PBEsol gives PdMn8 [I4/mmm] (on the lattice of PdNi8) a lowest zone-centre optic mode frequency (negative when imaginary) of 130.5 cm⁻¹.